DFT results

According to GGA-PBEsol, an ultrathin sheet of Fe4S2TeSe (remark: doubtful: the cell and its end members may not have kept one structure) has an energy of mixing from Fe2SSe and Fe2STe as such sheets of -0.81 meV/atom.